DFT results

1. Sc8P2As2BiSb3 (space group C2/m): HSE06 calculated band gap 0.0 eV
2. C1 Y2, slab cut parallel to the (11-20) plane, about 7 Å thick, with scandium in place of the outermost yttrium: HSE06 (remark: doubtful: this k-mesh is coarse for a metal) work function 2.9 eV
3. tetragonal Ag1 Ca2 Ge4 Pt3 (space group P-4m2, No. 115), neutral antisite Pt on the Ge sublattice (site 1 of 3), pure-element reservoirs, 30-atom supercell: r²SCAN+SOC formation energy 0.5 eV
4. Cu2HgGeS2Te2 (space group Fmm2), (110) surface, 11.6 Å film: SG4 calculated smallest direct gap 0.684 eV
5. tetragonal Mo2 Si8 Ti1 W1 (space group P4/mmm, No. 123), neutral vacancy on the Si sublattice (next to 1 Mo, 5 Si and 4 Ti), pure-element reservoirs, 48-atom supercell: PET-MAD-S 1.6 (machine-learned potential) formation energy 1.9 eV
6. monoclinic WO3 (space group P21/c), Na substituting for W (site 2 of 2), 1 in 8: r²SCAN largest spin moment on one atom 1.224 μB
7. tetragonal Pd1 Ru3 Ti8 (space group P4/mmm, No. 123), neutral vacancy on the Ti sublattice (site 3 of 4), periodic cell with 48 atoms: PBEsol density of states within about 0.4 eV of the Fermi level 0.933 states/eV per atom
8. trigonal ordered In0.375Ga0.625Se (space group P3m1, No. 156), Sn incorporated on the Ga sublattice (site 4 of 5), sublattice concentration 1/15: LDA calculated gap between filled and empty levels 0.000 eV
9. rhombohedral As2 Ba3 Be3 H3 P1 (space group R3, No. 146): SevenNet-l3i5 (machine-learned potential) shear modulus (Hill average) 28.51 GPa, Young's modulus (Hill average) 73.99 GPa, highest zone-centre vibration of the computed cell 1390 cm⁻¹, energy of mixing from BaBePH and BaBeAsH in the P3m1 structure -0.978 meV/atom, Poisson's ratio (Hill average) 0.298, longitudinal speed of sound in a polycrystal 4.640 km/s
10. TiNbSi4 (space group C2/m), (100) surface, 20.4 Å film: r²SCAN+SOC density of states within about 0.2 eV of the Fermi level 0.489 states/eV per atom
11. monoclinic C4 Ge3 Si5 Sn2 (space group Cm, No. 8), P incorporated on the Ge sublattice (next to 4 Si), dopant: P, 11.1%: HSE06 density of states within about 0.4 eV of the Fermi level 0.128 states/eV per atom
12. orthorhombic Al1 Na1 P2 S6 (space group Fdd2, No. 43), Br incorporated on the S sublattice (site 2 of 3), sublattice concentration 1/24: PBEsol net spin moment of the cell 1 μB, largest spin moment on one atom 0.198 μB
13. rhombohedral Pd3 Se2 Tl2 (space group R-3m, No. 166): LDA (remark: doubtful: it includes the strain energy of another functional's geometry) formation energy -0.3 eV per atom
14. Sc2GeN (space group P63/mmc), (11-20) surface, 8.0 Å film: HSE06 calculated band gap 0.0 eV
15. Cu6NbWTe8 (space group P-4m2): HSE06 density of states within about 0.4 eV of the Fermi level 0.431 states/eV per atom
16. orthorhombic Al1 Ga2 Gd3 Ni3 (space group Amm2, No. 38): SevenNet-0 (machine-learned potential) formation energy -0.6 eV per atom
17. monoclinic Mo1 O4 Zn1 (space group C2/c, No. 15), free-standing 2D crystal, number of layers: 2: HISS electron affinity 4.6 eV
18. triclinic Ca2 Mn2 O2 S1 Se1 (space group P1, No. 1), neutral vacancy on the O sublattice (site 2 of 2), periodic cell with 32 atoms: HSE06 mean outward shift of the defect site's first shell of neighbours -0.136 Å, largest shift of a host atom 0.199 Å
19. Cd2OSe (space group I-42d), (110) surface, 3.9 Å film: HSE06 surface energy 0.3 J/m²
20. HfSTe (space group P2/m): r²SCAN+D3(BJ) formation energy -1.4 eV per atom
21. cubic Al2 Cu1 Ru1 (space group Fm-3m, No. 225), (110) surface plane, film thickness 8.4 Å: PBEsol work function 4.8 eV
22. Mg6CuZn (space group I4/mmm): HSE06 (remark: doubtful: it includes the strain energy of another functional's geometry) formation energy 0.0 eV per atom
23. Au3Sn2Sb2 (space group C2/m), (110) surface, 4.0 Å film: r²SCAN surface energy 0.5 J/m²
24. monoclinic Al5 N6 Y1 (space group P2/m, No. 10): optB88-vdW calculated band gap 2.0 eV
25. VRh6Al (space group P4/mmm), Au substituting for Rh (site 2 of 2), 1 in 24: AM05 (remark: doubtful: it includes the strain energy of another functional's geometry) substitution energy 0.4 eV
26. orthorhombic Au3 Cu2 (space group Fmmm, No. 69): PBEsol elastic Debye temperature 198.8 K
27. Cs2GeCl5Br (space group I4mm): r²SCAN calculated band gap 2.2 eV
28. PtNi4 (space group I4/m), (110) surface, 4.0 Å film: PBEsol work function 4.6 eV
29. In3Se2S2 (space group C2/m), (110) surface, 14.8 Å film: PBEsol electron affinity 5.0 eV
30. orthorhombic Ag1 Cu1 In2 S8 Sn2 (space group Imm2, No. 44), neutral native Sn interstitial, pure-element reservoirs, 28-atom supercell: MACE-MPA-0 (machine-learned potential) formation energy 1.0 eV
31. C2 Mo1 Sc1, slab cut parallel to the (11-20) plane, approximately 8 Å thick, indexed in the unit cell of the ordered structure: HSE06 work function 3.6 eV
32. monoclinic As1 Mn1 Se4 (space group C2/m, No. 12), free-standing 2D crystal, thickness 1 layer: LDA density of states within about 0.2 eV of the Fermi level 0.385 states/eV per atom, spin polarisation near the Fermi level 15.26 %, largest spin moment on one atom 2.626 μB